DFT results

According to r²SCAN+D3(BJ), an isolated sheet of Ta₅Se₂ (I4/mmm, #139) (thickness of 2 layers) has a work function of 3.85 eV.

At the r²SCAN level, the (100) face of CuFeZr₃ (C2/m, #12) (thickness t = 3.9 Å) shows an average nearest-neighbor distance ⟨dNN⟩ of 2.502 Å, a geometric slab thickness excluding atomic radii of 2.753 Å and a minimum atomic pair distance r_min of 2.378 Å.

At the GGA-PBEsol level, the Ru_Ir⁰ defect (14-fold site) in Al₄NiIr₂Ru (P4mm, #99) (32-atom simulation cell, with respect to the elemental phases) shows an energy of formation of 0.18 eV.

At the HSE06 level, CdMg₂O₃ (Cc, #9) shows a calculated band gap of 3.21 eV.

At the r²SCAN+D3(BJ)-ATM level, the Ge_In defect (site 3 of 4) in In₄TeS₃ (Pm, #6) (with 6.25% germanium) shows a calculated maximum bandgap in the neighbourhood of the Fermi energy of 0.287 eV and a calculated electronic gap between occupied and empty levels of 0.119 eV.

According to GGA-PBEsol, the Pb_Al defect in AlPd₆Mo (P4/mmm, #123) (on 1 of 4 sublattice sites) has a substitution energy of 1.83 eV.

According to PET-OMat-S (machine-learned potential), the Sn_Cd⁰ defect in Sn₂CdPbSe₄ (P2/m, #10) (32-atom simulation cell, with respect to the elemental phases) has an energy of formation of -0.02 eV.

According to GGA-PBEsol, TiNi2Si3 (I4/mmm) has a heat of formation of -0.61 eV per atom.